DFT results

Crystal & Space group & Case & Method & Lowest optical phonon frequency at Γ (imaginary shown as negative) [cm⁻¹] \\
\hline
tetragonal Ir2 Si2 Th1 & P4/nmm & ε$_{biax}$ = +1.5% in the (001) plane & SevenNet-0 (machine-learned potential) & 41.58 \\
orthorhombic Co2 Fe3 Rh1 & Pmma & - & MACE-MPA-0 (machine-learned potential) & 123.5 \\
KLaHf2O6 & I-42m & - & MACE-MPA-0+D3(BJ) (machine-learned potential) & -94.12 \\
WZ GaAs & - & uniaxial [0001] strain of +3.6% & AM05 & 60.01 \\